{"compound": "ordered YIn0.5Ga0.5", "space_group": "P4/mmm", "method": "HSE06", "remark": "doubtful: it relaxed to a cell whose proportions differ from the given one's by over 8%", "calculated energy gap [eV]": 0.0}
{"compound": "W3VMn8", "space_group": "P3m1", "system": "(0001) biaxial strain, ε = +2.4%", "method": "r²SCAN", "density of states within about 0.4 eV of the Fermi energy [states/eV per atom]": 1.318, "strain energy Es [meV/atom]": 20.56, "half-trace of the in-plane stress tensor (compression negative) [GPa]": 11.32}